DFT results

intermetallic HfAgCu (P4/nmm)
functional: DFT-HSE06
atomic volume: 16.9 A^3/atom

intermetallic SrAgSn (Imm2)
functional: SCAN
remark: doubtful: it includes the strain energy of another functional's geometry
heat of formation: -0.63 eV/atom

NiCuAl2 (Fm-3m)
functional: DFT-HSE06
softest optical mode frequency at q = 0 (negative if unstable): 138.8 cm^-1

intermetallic CaLu2Au3 (P4/mmm)
functional: rSCAN
calculated electronic band gap: 0.00 eV

wurtzite BAs
functional: DFT-r2SCAN
bulk elastic modulus: 142 GPa
experiment: BAs (cubic, F-43m): bulk modulus 148 GPa

intermetallic Zr2AgAuZn2 (P-6m2), under 5 GPa pressure
functional: HISS
calculated electronic band gap: 0.00 eV

intermetallic TiPd (P4/nmm)
functional: DFT-PBEsol
electron-phonon resistivity at 300 K: 21.9 uOhm cm

CaC2N2Se2 (C2/c), under uniaxial strain of +3.6% in the [010] direction, other dimensions fixed
functional: DFT-HSE06
calculated direct band gap: 4.134 eV